- rhombohedral AlInO3(11-20) surface (space group R3c), d_slab = 5.2 Å: PBE+D3(BJ) calculated electronic band gap 1.5 eV